First-principles data

## güggenite (MgCu$_{2}$O$_{3}$), (100) facet, 4.1 Å film
DFT (PBE) results
surface formation energy: 0.82 J/m2

## rock-salt AgCl (space group Fm-3m), (110) surface, 11.9 Å film
r2SCAN meta-GGA results
E$_{vac}$ − E$_{CBM}$: 4.41 eV
experiment: AgCl (Fm-3m): electron affinity = 3 eV

## iron diantimonide (space group Pnnm), (010) facet, 9.6 Å film
WC results
remark: doubtful: it includes the strain energy of another functional's geometry
surface formation energy: 1.26 J/m2

## WMo7N8 (space group P-6m2), B substituting for N (site 4 of 4), 12.5% B
DFT (PBEsol) results
remark: doubtful: the average over energy may be far from the value at the Fermi level itself, and can even change the other way
electronic DOS in a window of about ±0.4 eV centered on the Fermi energy: 0.363 states/eV per atom

## rock-salt HfC (space group Fm-3m), Mn substituting for Hf, 1 in 16
DFT (PBE) results
energy of substitution: 3.69 eV

## lead(IV) sulfide (space group I4/mcm), neutral sulfur vacancy, 24-atom cell, S-rich
DFT-LDA results
remark: doubtful: it includes the strain energy of another functional's geometry
E$_{f}$: 0.85 eV

## MnO (space group R-3m), Cl substituting for O, 1 in 14
PBE+U results
remark: doubtful
net spin magnetisation per cell: 0.001 μ_B
largest local magnetic moment (spin contribution): 4.536 μ_B

## ordered Hf$_{0.5}$Zr$_{0.5}$SiO$_{4}$ (space group I$\bar{4}$m2), neutral silicon vacancy (site 1 of 2), 36-atom cell, from the pure elements
DFT (PBE) results
E$_{f}$: 14.67 eV

## TbAl$_{4}$ (space group Imma)
DFT (PBEsol) results
mean atomic volume: 18.4 Å³ per atom

## ordered Hf$_{0.25}$Zr$_{0.75}$O$_{2}$ (space group Amm2), neutral zirconium vacancy (site 1 of 2), 24-atom cell
DFT (PBEsol) results
net spin magnetisation per cell: 4 μ_B
largest local magnetic moment (spin contribution): 0.571 μ_B

## ordered Rb$_{0.5}$Na$_{0.5}$O$_{3}$ (space group I222)
DFT (PBE) results
crystal density: 2.542 g/cm3
average nearest-neighbour interatomic distance: 1.706 Å
lattice parameter along the a axis: 7.152 Å
b lattice parameter: 8.517 Å
c: 8.771 Å
average nearest-neighbor distance around Na (CN = 8): 2.700 Å

## Ge$_{4}$Si$_{3}$C (space group Cm), (010) facet, 7.5 Å film
PET-OMat-S (machine-learned potential) results
surface formation energy: 0.84 J/m2

## In3NAs2 (space group P3m1), (11-20) surface, 6.0 Å film
r2SCAN+D3(BJ) results
remark: doubtful: it includes the strain energy of another functional's geometry
surface formation energy: 0.61 J/m2

## BeZnO$_{2}$ (space group I$\bar{4}$2d), (110) facet, 7.6 Å film
DFT (PBE) results
ionization potential (IP): 6.25 eV

## Ta4SeS (space group P4mm), Te substituting for S, 1 in 4
optB88-vdW results
electronic DOS in a window of about ±0.4 eV centered on the Fermi energy: 0.538 states/eV per atom

## LaPd$_{2}$Sb$_{2}$ (space group P4/nmm), neutral antimony vacancy (4-fold site), 30-atom cell
DFT (PBEsol) results
average displacement of first-nearest-neighbor atoms away from the defect site: -0.040 Å
largest host-atom relaxation distance: 0.134 Å